Computed values

Q: What does r2SCAN+rVV10 give for a freestanding anatase (I41/amd) TiO2 (112) slab with 6 cation layers (bare slab subjected to a biaxial strain of +2%) (remark: not checked against measurements)?
A: The in-plane stress along the cell's 5.45 Å edge (of the equally strained bulk crystal, positive if tensile) is 5.39 GPa, the in-plane stress perpendicular to the cell's 5.45 Å edge (of the equally strained bulk crystal, positive if tensile) is 4.11 GPa, the in-plane shear stress magnitude along the cell's 5.45 Å edge (of the equally strained bulk crystal) is 0.00 GPa, the surface stress along the cell's 5.45 Å edge (positive if tensile) is -2.03 N/m, the surface stress perpendicular to the cell's 5.45 Å edge (positive if tensile) is 0.68 N/m and the magnitude of the shear surface stress along the cell's 5.45 Å edge is 0.00 N/m.